Computed values

amorphous In-Ga-Zn oxide (In:Ga:Zn = 2:3:1), O vacancy (charge +1; the missing O was bonded to 1 In and 2 Ga; nearest metals In at 1.4 Å, Ga at 2.0 Å, Ga at 2.4 Å, In at 3.3 Å and Zn at 3.5 Å) | HSE06 (remark: not checked against measurements; a learned potential made the glass) | energy with respect to the mean of the two adjacent charge states (positive means this state is never stable): 1.73 eV